Simulation summary

HSE06 gives vanadium (V, which isn't a vacancy) on Al's site in wurtzite AlN (P63mc) (charge 0, spin 1, about C3v symmetry, nucleus: Al with 4 N at 1.88 to 1.90 Å, 3.13 Å from the atom with the most spin, mean of 6 alike) (remark: the isotropic part lacks core polarization) an isotropic ²⁷Al hyperfine coupling a of 7.53 MHz and an axial ²⁷Al hyperfine coupling b (A∥ = a + 2b) of 0.83 MHz.

HSE06 gives the Ga<sub>Al</sub>–Mg<sub>Al</sub> complex in theta-aluminum oxide (charge +1, spin 1, on the Al site with 4 O at a mean 1.77 Å and the Al site with 6 O at a mean 1.93 Å, about C1 symmetry, nucleus: Al with 4 O at 1.73 to 1.83 Å, 1.83 Å from the atom with the most spin) (remark: the isotropic part lacks core polarization) an isotropic ²⁷Al hyperfine coupling a of -11.3 MHz and an axial ²⁷Al hyperfine coupling b (A∥ = a + 2b) of 0.62 MHz.